PET-OMAD-S (machine-learned potential) gives Pt6BiSb in I4mm, no. 107 a bulk modulus of 168 GPa.